Calculated properties

[binary-encounter-Bethe (BEB) theory on Hartree-Fock orbitals with an ωB97M-V threshold] gaseous Rh(SiH3)(CO)2, name: dicarbonyl(silyl)rhodium (remark: not checked against measurements; Hartree-Fock's electronic state may differ from DFT's): k_ion (Maxwellian electrons, k_BT = 2 eV) = 5.5e-16 m³/s, k_ion (Maxwellian electrons, k_BT = 3 eV) = 3.7e-15 m³/s, k_ion (Maxwellian electrons, k_BT = 5 eV) = 2.1e-14 m³/s, k_ion (Maxwellian electrons, k_BT = 10 eV) = 1e-13 m³/s